derived from HSE06 and from an estimate of the branch point (r2SCAN) gives ordered BeGeSb0.5P1.5 [C2] a shifted BPE referenced to the bottom of the conduction band of -0.987 eV.
derived from HSE06 and from an estimate of the branch point (r2SCAN) predicts that ordered MgSiAs0.5P1.5 [C2] has a shifted BPE referenced to the bottom of the conduction band of -1.037 eV.
derived from HSE06 and from an estimate of the branch point (r2SCAN) gives Ca2SrO3 [P-3m1] a shifted BPE referenced to the bottom of the conduction band of -1.801 eV.
derived from HSE06 and from an estimate of the branch point (r2SCAN+rVV10) predicts that Ga2InN3 [Cm] has a shifted BPE referenced to the bottom of the conduction band of -0.044 eV.